{"compound": "bare Si(100), with buckled dimers (p(2×2))", "system": "reaction Si3H8 → SiH2(SiH3)* + SiH3*, 1.18 nm² cell", "method": "r2SCAN+rVV10", "remark": "an unconfirmed saddle", "lower limit on the imaginary-mode wavenumber at the TS [cm⁻¹]": 129}